Computed values

Formula  Symmetry  Case  Functional  E_vac − E_CBM [eV]
AlGaAsSb  P3m1  (11-20) face, 6.3 Å film  PBEsol  4.7
Cd5Se4Te  I-4m2  (100) surface, 4.5 Å film  PBE  3.9